We ran r2SCAN on tin antimonide (SnSb) (P63/mmc) and found that its volumetric mass density is 6.82 g/cm³, its energy relative to the most stable decomposition products is 74 meV atom⁻¹, its E_coh per atom is 2.85 eV atom⁻¹ and its DOS at E_F is 0.32 per eV per atom. As measured, SnSb (phase not stated) has a density of 6.94 g/cm³.
We ran HSE06 on HgCd3GeTe6 (C2) and found that its calculated minimum direct band gap is 1.36 eV, its bandgap calculated with spin–orbit coupling (SOC) is 1.08 eV, its volumetric mass density is 5.89 g/cm³ and its energy relative to the most stable decomposition products is 19 meV atom⁻¹.
We ran r2SCAN on La4YCu (Cmcm) and found that its E_f is -0.05 eV atom⁻¹.
When silicon monofluoride (SiF) (P-3m1) is calculated with r2SCAN+rVV10, the net spin moment is 0.00 μB per atom.